Simulation summary

compound	symmetry	system	method	remark	calculated band gap [eV]	experimental value
B2 YRh	Pm-3m	-	r2SCAN meta-GGA	-	0.00	-
Ag2 K1 Se4 Ta1	Ama2	-	G0W0 with spin-orbit coupling	-	2.83	-
Dy2O2(CN2)	P-3m1	-	HSE06 hybrid DFT	4f levels left out	5.21	-
Ag8 Al7 Hf1 Te16	I-4	-	HSEsol	-	0.76	-
Ba1 Cu1 La1 S3	Pnma	-	HSE06 hybrid DFT	-	1.91	-
3R-NbSe₂	-	nonmagnetic calculation	r²SCAN+rVV10	-	0.00	NbSe2 (2H, P63/mmc): band gap 0 eV (a metal, no gap)
Cu3VSe4	P-43m	-	HSE06 hybrid DFT	-	1.73	-
Al4 Gd1 La1	F-43m	-	r2SCAN meta-GGA	-	0.00	-